First-principles data

Formula, Space group, Case, Functional, Remark, Result
Al3Li, -, "(100)-oriented film, thickness ≈ 10 Å", r2SCAN, -, density of states within about 0.2 eV of the Fermi level 0.361 states/eV per atom
MoVS4, Pmma, "sheet, 2 layers", optB88-vdW, -, density of states within about 0.2 eV of the Fermi level 0.558 states/eV per atom
PbSn, Pmma, -, WC, -, density of states within about 0.2 eV of the Fermi level 0.180 states/eV per atom
CoMo2S4, C2/m, "(110) face, 9.2 Å thin film", r2SCAN, -, density of states within about 0.2 eV of the Fermi level 0.591 states/eV per atom
fcc Cu, -, -, LDA, -, density of states within about 0.2 eV of the Fermi level 0.296 states/eV per atom; mean Fermi velocity 10.97 10⁵ m/s
rhombohedral Sb, R-3m, "(0001) face, 18.4 Å thin film", PBE, -, density of states within about 0.2 eV of the Fermi level 0.107 states/eV per atom
Sn2AuPd2, P3m1, -, WC, -, density of states within about 0.2 eV of the Fermi level 0.319 states/eV per atom
ScHfSi, P63/mmc, "(11-20) surface, 9.3 Å film", RPBE, -, density of states within about 0.2 eV of the Fermi level 1.147 states/eV per atom
CuRuBC, Amm2, "(010) face, 7.0 Å thin film", r2SCAN, -, density of states within about 0.2 eV of the Fermi level 0.657 states/eV per atom
BaFe2PAs, I4mm, -, LDA, -, density of states within about 0.2 eV of the Fermi level 0.558 states/eV per atom
VTa2C3, P-3m1, "(10-10) face, 5.4 Å thin film", PBE, -, density of states within about 0.2 eV of the Fermi level 0.409 states/eV per atom
Ti2CN, R-3m, "(11-20) face, 9.1 Å thin film", PBE, -, density of states within about 0.2 eV of the Fermi level 0.470 states/eV per atom
MoP2, C2/m, "(100) face, 7.4 Å thin film", LDA, -, density of states within about 0.2 eV of the Fermi level 0.462 states/eV per atom
VW3, Cmmm, "(010) surface, 11.1 Å film", WC, -, density of states within about 0.2 eV of the Fermi level 0.775 states/eV per atom
Ti2HfN3, I4/mmm, "(110) face, 8.7 Å thin film", PBE, -, density of states within about 0.2 eV of the Fermi level 0.488 states/eV per atom
B27 TiSi, -, "(001) face, 7.4 Å thin film", BLYP, -, density of states within about 0.2 eV of the Fermi level 1.044 states/eV per atom
NiPtSi2, Pmc21, "(010) face, 17.6 Å thin film", r2SCAN, -, density of states within about 0.2 eV of the Fermi level 0.416 states/eV per atom
YMoSe3, P3m1, -, PBE+D3(BJ), -, density of states within about 0.2 eV of the Fermi level 0.486 states/eV per atom; spin polarisation near the Fermi level 0.06 %; largest spin moment on one atom 1.025 μB
ordered Sn0.5Ge0.5, Pmma, "(001) face, 18.8 Å slab, dangling bonds saturated with H", PBE+D3(BJ), doubtful, density of states within about 0.2 eV of the Fermi level 0.053 states/eV per atom
Al4CuRu, I422, -, PBEsol, -, density of states within about 0.2 eV of the Fermi level 0.493 states/eV per atom
orthorhombic PtSi, -, "(001) face, 12.0 Å thin film", PBE, -, density of states within about 0.2 eV of the Fermi level 0.328 states/eV per atom
Ga3Zr, I4/mmm, "(100) face, 5.8 Å thin film", LDA, -, density of states within about 0.2 eV of the Fermi level 0.655 states/eV per atom
NbMoS4, Cm, "sheet, 2 layers", LDA, -, density of states within about 0.2 eV of the Fermi level 0.533 states/eV per atom
NiAl2, P21/m, "(010) surface, 5.6 Å film", PBE, -, density of states within about 0.2 eV of the Fermi level 0.594 states/eV per atom